DFT results

1. CuGaSe₂ in P3m1: r2SCAN incompressibility 64 GPa [observed: CuGaSe2 (chalcopyrite, I-42d): bulk modulus = 71 GPa]
2. Ca2Y in Cmcm: r2SCAN incompressibility 24 GPa
3. Y₃Mg₄S₈ in C2/m: r2SCAN incompressibility 77 GPa
4. MgIn₄S₇ in P3̄m1: r²SCAN+rVV10 incompressibility 43 GPa